HSE06 gives Ba2Sr2HfZr3O12 (space group P-1) (remark: doubtful: it includes the strain energy of another functional's geometry) a formation energy referenced to the Cmcm phases of BaSrHf₂O₆ and BaSrZr₂O₆ of 0.231 meV per atom.